Calculated properties

compound & space group & method & result \\
\hline
HgZn3STe3 & R3m & SevenNet-l3i5 (machine-learned potential) & elastic constant C44 14.90 GPa; Poisson's ratio (Hill average) 0.341; longitudinal speed of sound in a polycrystal 3.287 km/s; transverse speed of sound in a polycrystal 1.614 km/s; elastic Debye temperature 175.8 K \\
As2 Ga7 P3 Sb2 & R3m & PET-OMat-S (machine-learned potential) & elastic constant C44 32.06 GPa; Poisson's ratio (Hill average) 0.244; Vickers hardness (empirical estimate) 5.421 GPa; longitudinal speed of sound in a polycrystal 4.708 km/s; transverse speed of sound in a polycrystal 2.741 km/s; elastic Debye temperature 313.1 K \\
Pd3 Y2 Zn1 & R$\bar{3}$m & PET-OMat-S (machine-learned potential) & elastic constant C44 19.96 GPa; Poisson's ratio (Hill average) 0.345; longitudinal speed of sound in a polycrystal 4.199 km/s; transverse speed of sound in a polycrystal 2.045 km/s; elastic Debye temperature 256.7 K \\
Br6 Cu2 Ru1 & R$\bar{3}$ & rVV10 & elastic constant C44 7.21 GPa; largest spin moment on one atom 0.736 μB; Poisson's ratio (Hill average) 0.344 \\
As1 In1 Se1 Zn1 & R3m & PBEsol & elastic constant C44 22.66 GPa; Poisson's ratio (Hill average) 0.306; longitudinal speed of sound in a polycrystal 4.120 km/s; transverse speed of sound in a polycrystal 2.177 km/s; elastic Debye temperature 246.3 K \\
Ag1 K1 Po1 & P4/nmm & PET-MAD-S 1.6 (machine-learned potential) & elastic constant C44 7.28 GPa; Poisson's ratio (Hill average) 0.316; longitudinal speed of sound in a polycrystal 2.464 km/s; transverse speed of sound in a polycrystal 1.278 km/s; elastic Debye temperature 133.5 K \\
As2 Pb1 Zn1 & I$\bar{4}$2d & PET-OMat-S (machine-learned potential) & elastic constant C44 31.12 GPa; Poisson's ratio (Hill average) 0.285; longitudinal speed of sound in a polycrystal 3.487 km/s; transverse speed of sound in a polycrystal 1.912 km/s; elastic Debye temperature 209.6 K \\
As1 Hg1 Sb1 Sn1 & R3m & PET-OMat-S (machine-learned potential) & elastic constant C44 7.21 GPa; Poisson's ratio (Hill average) 0.341; longitudinal speed of sound in a polycrystal 2.875 km/s; transverse speed of sound in a polycrystal 1.413 km/s; elastic Debye temperature 147.0 K \\